Calculated properties

crystal & space group & method & result & experiment \\
\hline
Ca5CrN5 & C2/m & r²SCAN+rVV10 & density 2.73 g/cm³; energy above competing phases 27 meV/atom; cohesive energy 4.65 eV/atom & - \\
Sc10Ga3Sb3 & P-62m & PBEsol & density 5.01 g/cm³; energy above competing phases -15 meV/atom; states at Fermi level 0.72 per eV per atom & - \\
V5B6 & Cmmm & r2SCAN & density 5.59 g/cm³; energy above competing phases 4 meV/atom; cohesive energy 6.39 eV/atom; states at Fermi level 0.34 per eV per atom & - \\
BiInTe & Pnma & r2SCAN & density 6.90 g/cm³; energy above competing phases -7 meV/atom; cohesive energy 2.64 eV/atom & - \\
VIr5 & P4/mmm & r2SCAN & density 19.99 g/cm³; energy above competing phases 29 meV/atom; states at Fermi level 0.80 per eV per atom & - \\
Mn3WO6 & R-3 & r2SCAN & density 6.31 g/cm³; energy above competing phases 29 meV/atom; cohesive energy 5.59 eV/atom & - \\
AgInGeSe4 & I-4 & r²SCAN+rVV10 & density 5.59 g/cm³; energy above competing phases -16 meV/atom; cohesive energy 3.39 eV/atom & - \\
Pt5B2 & C2/c & r2SCAN & density 17.61 g/cm³; energy above competing phases 37 meV/atom; cohesive energy 6.02 eV/atom; states at Fermi level 0.37 per eV per atom & - \\
HfCr2 & Fd-3m & r2SCAN & density 9.96 g/cm³; energy above competing phases 85 meV/atom; cohesive energy 4.36 eV/atom; states at Fermi level 0.43 per eV per atom & HfCr2 (C14, P63/mmc): density = 10.2 g/cm³ \\
Nb2Ge & Pnma & r2SCAN & density 8.36 g/cm³; energy above competing phases -16 meV/atom; cohesive energy 6.09 eV/atom; states at Fermi level 0.37 per eV per atom & - \\
V3S & P4_2/nbc & r2SCAN & density 6.17 g/cm³; energy above competing phases 32 meV/atom; cohesive energy 4.87 eV/atom; states at Fermi level 0.63 per eV per atom & - \\
Pd2AsSe & P2_1/c & r2SCAN & density 8.38 g/cm³; energy above competing phases 50 meV/atom; cohesive energy 3.73 eV/atom; states at Fermi level 0.46 per eV per atom & - \\
Ba2CeAg2S5 & C2/m & r²SCAN+rVV10 & density 5.21 g/cm³; energy above competing phases -21 meV/atom; cohesive energy 4.75 eV/atom & - \\
ScZr2N3 & Immm & r2SCAN & density 6.31 g/cm³; energy above competing phases 2 meV/atom; cohesive energy 7.01 eV/atom; states at Fermi level 0.26 per eV per atom & - \\
Ag2InGaS4 & I-4 & r2SCAN & density 4.76 g/cm³; energy above competing phases 0 meV/atom; cohesive energy 3.44 eV/atom & - \\
PdAsSe & P213 & PBEsol & density 7.70 g/cm³; energy above competing phases -42 meV/atom; states at Fermi level 0.49 per eV per atom & PdAsSe (kalungaite, Pa-3): density = 7.59 g/cm³ (calculated from X-ray cell, natural mineral) \\
TiFeCoAl & F-43m & r2SCAN & density 6.61 g/cm³; energy above competing phases -11 meV/atom; cohesive energy 4.88 eV/atom & - \\
Lu4HfN4 & I4/m & r2SCAN & density 11.97 g/cm³; energy above competing phases 89 meV/atom; cohesive energy 6.52 eV/atom; states at Fermi level 0.28 per eV per atom & - \\
SrNb2O4 & Pbcm & r2SCAN & density 5.97 g/cm³; energy above competing phases -28 meV/atom; cohesive energy 6.61 eV/atom & - \\
Hf2Te3S3 & Pm & r²SCAN+rVV10 & density 6.87 g/cm³; energy above competing phases 234 meV/atom; cohesive energy 4.73 eV/atom; states at Fermi level 0.15 per eV per atom & - \\
antiperovskite K3AuO & - & r2SCAN & density 3.85 g/cm³; energy above competing phases 12 meV/atom; cohesive energy 2.59 eV/atom & - \\
Pr2AgSi3 & Imm2 & r2SCAN & density 6.04 g/cm³; energy above competing phases -22 meV/atom; states at Fermi level 0.39 per eV per atom & - \\
YMnSi & P4/nmm & r2SCAN & density 4.92 g/cm³; energy above competing phases -16 meV/atom; cohesive energy 4.68 eV/atom; states at Fermi level 0.37 per eV per atom & - \\
CuIn2AsS2 & Cm & r²SCAN+rVV10 & density 5.13 g/cm³; energy above competing phases 37 meV/atom; cohesive energy 3.61 eV/atom & - \\
CrTi2Se4 & C2/m & r2SCAN & density 5.41 g/cm³; energy above competing phases -1 meV/atom; cohesive energy 4.47 eV/atom; states at Fermi level 0.24 per eV per atom & - \\
TmZrN2 & R-3m & r2SCAN & density 9.41 g/cm³; energy above competing phases -2 meV/atom; states at Fermi level 0.23 per eV per atom & - \\
Cd4ZnTe5 & I-4 & r2SCAN & density 5.67 g/cm³; energy above competing phases 3 meV/atom; cohesive energy 2.28 eV/atom & - \\
ScNi4Sn & F-43m & r2SCAN & density 8.28 g/cm³; energy above competing phases -19 meV/atom; cohesive energy 4.70 eV/atom; states at Fermi level 0.72 per eV per atom & - \\
scheelite-type SrMoO4 & I41/a & r²SCAN+U & density 4.69 g/cm³; energy above competing phases -251 meV/atom & density = 4.662 g/cm³ (298 K) \\
Ti2VMo2 & I4/mmm & r²SCAN+rVV10 & density 7.28 g/cm³; energy above competing phases 75 meV/atom; cohesive energy 5.38 eV/atom; states at Fermi level 1.19 per eV per atom & - \\
Ni3PtSi4 & P21/m & r2SCAN & density 7.89 g/cm³; energy above competing phases 6 meV/atom; cohesive energy 5.32 eV/atom; states at Fermi level 0.27 per eV per atom & - \\
jeppeite (K2Ti6O13) & - & r²SCAN+rVV10 & density 3.61 g/cm³; energy above competing phases -21 meV/atom; cohesive energy 6.50 eV/atom & density = 3.3 g/cm³ (single crystal, 298 K) \\